Formula & Symmetry & System & Method & Remark & Result \\
\hline
GaAs & - & Sb migration by the interstitial mechanism, zinc-blende, charge +1 & r2SCAN & - & migration barrier (in all three dimensions) 0.89 eV \\
3C-carborundum & - & diffusion of interstitial manganese, 2+ charge state, unpaired electrons: 5 & CCSD(T) embedded in RPA+ & The region's orbitals weren't clearly set apart from the rest in both structures, so the two regions may not be alike; this method missed its lab check & migration barrier (in all three dimensions) 2.72 eV \\
corundum aluminum(III) oxide & R-3c & diffusion of interstitial nickel, 2+ charge state, unpaired electrons: 2 & r2SCAN & By the program's test, r2SCAN's top is a crossing of two electronic states, and not a smooth saddle & migration barrier (in all three dimensions) 3.44 eV \\
β-trisilicon tetranitride & P6₃/m & carbon–vacancy pair moving on the nitrogen sublattice, neutral charge state & r2SCAN & In r2SCAN a form with the empty site further from the guest, or the host further rearranged, lies up to 0.4 eV below the lowest compact form; The program warned of excitonic_instability at the lowest form or on the highest hop, so an electronic state may not be the lowest; At the highest saddle the closed shell isn't the lowest electronic state & migration barrier (at least along [0 0 1]) 5.19 eV; top of the highest hop in which the guest moves 5.19 eV; upper bound on the migration barrier (in all three dimensions) 5.44 eV \\
AlN & - & P migration by the interstitial mechanism, wurtzite, charge -1 & RPA+ on HSE06's orbitals & this method missed its lab check & migration barrier (in all three dimensions) 1.48 eV \\
BN & P63/mmc & Ru migration by the interstitial mechanism, hexagonal, charge +1, unpaired electrons: 1 & HSE06 & If the spin changes on the way, to 3 unpaired electrons, the barrier in r2SCAN could be as low as 1.15 eV; If the spin changes on the way, to 3 unpaired electrons, the barrier in HSE06 could be as low as 1.23 eV & migration barrier (within the (0 0 1) plane) 1.55 eV \\
hexagonal lanthanum sesquioxide & P-3m1 & scandium–vacancy pair moving on the lanthanum sublattice, 3- charge state & r2SCAN & - & migration barrier (within the (0 0 1) plane) 1.73 eV; top of the highest hop in which the guest moves 1.64 eV; upper bound on the migration barrier (in all three dimensions) 1.88 eV \\
α-quartz germanium(IV) oxide & P3₁21 & diffusion of interstitial titanium, 2+ charge state & HSE06 & At the highest saddle the closed shell isn't the lowest electronic state & migration barrier (in all three dimensions) 2.20 eV \\
wurtzite gallium mononitride & - & diffusion of interstitial chlorine, 1- charge state & RPA+ on r2SCAN's orbitals & this method missed its lab check & migration barrier (within the (0 0 1) plane) 1.26 eV \\
zincblende boron monoarsenide & - & diffusion of interstitial nickel, neutral charge state & RPA+ on HSE06's orbitals & this method missed its lab check & migration barrier (in all three dimensions) 1.05 eV \\
bixbyite diindium trioxide & - & diffusion of interstitial helium, neutral charge state & CCSD(T) embedded in RPA+ & this method missed its lab check & migration barrier (in all three dimensions) 0.96 eV \\
Ga2O3 & - & S migration by the vacancy mechanism, β-phase, on O's site, paired with a vacancy of O, charge 0 & RPA+ on r2SCAN's orbitals & this method missed its lab check & migration barrier (along [0 1 0]) 3.53 eV \\